DFT results

lanthanum copper oxyselenide in P4/nmm, No. 129, biaxially strained by -0.5% in the (110) plane by LDA (VWN) -> electron band mass 0.56 m₀
Ge₄N₈SiSn in R3m, No. 160, +1% biaxial strain parallel to (0001), zero out-of-plane strain by revPBE -> electron band mass 0.18 m₀